Simulation summary

* initially bare α-quartz SiO2(0001), closed by siloxane bridges, after replacing 2.8 O per nm² by S, reaction O(surface) + H2S(g) → S(surface) + H2O(g), surface area of 1.44 nm² per cell: rev-vdW-DF2//r²SCAN+rVV10 (remark: not checked against measurements) mean ΔE_rxn from zero up to this coverage 1.27 eV, average reaction energy from 1.4 per nm² to this coverage 0.99 eV
* Br-adsorbed Ru(10-10) (θ = 6.5 Br/nm², initially adsorbate-free surface), reaction HBr(g) → Br(surface) + 1/2 H2(g), surface area of 0.92 nm² per cell: r²SCAN+rVV10 (remark: this method missed its lab check; r2SCAN+rVV10's magnetism here may be an artefact) mean ΔE_rxn from zero up to this coverage -2.03 eV
* clean 4H-SiC(11-20) after uptake of 11.2 HCl/nm², reaction HCl(g) → HCl(surface, split or whole), surface area of 1.07 nm² per cell: r²SCAN+rVV10 (remark: this method missed its lab check on metals; a rebuilt layer, which a real surface needn't reach) mean ΔE_rxn from zero up to this coverage -2.51 eV, average reaction energy from 7.5 per nm² to this coverage -0.54 eV
* rearranged form of bare C54-TiSi2(001), after adsorbing 7.7 Br per nm², reaction HBr(g) → Br(surface) + 1/2 H2(g), 1.57 nm² cell: r²SCAN+rVV10 (remark: not checked against measurements; a rebuilt layer, which a real surface needn't reach) mean ΔE_rxn from zero up to this coverage -1.59 eV
* germanium (111) surface, fully hydrogen-terminated with one H per top Ge atom, after adsorbing 1.6 H per nm², reaction H(g) → H(surface), surface area of 1.25 nm² per cell: RPBE//r²SCAN+rVV10 (remark: r2SCAN+rVV10 missed its lab check on metals; a rebuilt layer, which a real surface needn't reach) mean ΔE_rxn from zero up to this coverage -1.86 eV
* clean (110) surface of GaAs following HBr adsorption to a coverage of 2.2 molecules/nm², reaction HBr(g) → HBr(surface, split or whole), surface area of 1.35 nm² per cell: RPBE//r²SCAN+rVV10 (remark: r2SCAN+rVV10 missed its lab check on metals) mean ΔE_rxn from zero up to this coverage -0.89 eV, average reaction energy from 0.7 per nm² to this coverage -0.92 eV
* initially bare Mo(100), after adsorbing 15.2 H per nm², reaction H(g) → H(surface), 0.79 nm² cell: rev-vdW-DF2//r²SCAN+rVV10 (remark: r2SCAN+rVV10 missed its lab check; r2SCAN+rVV10's magnetism here may be an artefact) mean ΔE_rxn from zero up to this coverage -3.05 eV
* F/Si(111), coverage 15.6 F nm⁻², adsorbed on the clean 2×2 adatom/rest-atom reconstruction, reaction HF(g) → F(surface) + 1/2 H2(g), surface area of 1.53 nm² per cell: RPBE//r²SCAN+rVV10 (remark: r2SCAN+rVV10 missed its lab check on metals; a rebuilt layer, which a real surface needn't reach) mean ΔE_rxn from zero up to this coverage -1.29 eV
* La2O3(0001) (hexagonal), starting from the bare surface, with 1.7 O per square nanometre exchanged for 2 Br apiece, reaction O(surface) + Br2(g) → 2 Br(surface) + 1/2 O2(g), surface area of 1.20 nm² per cell: rev-vdW-DF2//r²SCAN+rVV10 (remark: not checked against measurements) mean ΔE_rxn from zero up to this coverage -0.91 eV
* reconstructed hydroxylated tetragonal SrTiO3(001) with SrO termination, μ2-OH bridging two Sr plus lattice OH, after substitution of 5.0 OH/nm² by F, reaction OH(surface) + 1/2 F2(g) → F(surface) + 1/2 O2(g) + 1/2 H2(g), surface area of 1.21 nm² per cell: HSE06//r²SCAN+rVV10 (remark: not checked against measurements) mean ΔE_rxn from zero up to this coverage -0.98 eV
* hydroxylated m-ZrO2(001) (7.5 bridging OH nm⁻²) after exchange of 1.9 OH nm⁻² for F, reaction OH(surface) + HF(g) → F(surface) + H2O(g), surface area of 1.07 nm² per cell: RPBE//r²SCAN+rVV10 (remark: not checked against measurements) mean ΔE_rxn from zero up to this coverage -0.58 eV, average reaction energy from 0.9 per nm² to this coverage -0.58 eV
* diamond(100)-(2×1), with one H on each dimer atom, after replacing 11.9 H per nm² by Cl, reaction H(surface) + 1/2 Cl2(g) → Cl(surface) + 1/2 H2(g), surface area of 1.01 nm² per cell: r²SCAN+rVV10 (remark: this method missed its lab check on metals) mean ΔE_rxn from zero up to this coverage 0.54 eV
* GaN(0001), with NH2 on three in four of the top Ga atoms and NH3 on the rest, after adsorbing 5.7 HF per nm², reaction HF(g) → HF(surface, split or whole), 1.05 nm² cell: r²SCAN+rVV10 (remark: not checked against measurements; the polar slab has an unscreened field) mean ΔE_rxn from zero up to this coverage -1.43 eV, average reaction energy from 3.8 per nm² to this coverage -1.38 eV
* Cl-adsorbed Ta(110) (θ = 6.5 Cl/nm², initially adsorbate-free surface), reaction Cl(g) → Cl(surface), surface area of 0.92 nm² per cell: r²SCAN+rVV10 (remark: this method missed its lab check) mean ΔE_rxn from zero up to this coverage -4.95 eV
* fluorinated alpha-Al2O3(0001) with 15.3 bridging F/nm², following adsorption of 5.8 HF/nm², reaction HF(g) → HF(surface, split or whole), surface area of 1.37 nm² per cell: RPBE//r²SCAN+rVV10 (remark: not checked against measurements; a rebuilt layer, which a real surface needn't reach) mean ΔE_rxn from zero up to this coverage -0.50 eV, average reaction energy from 4.4 per nm² to this coverage -0.39 eV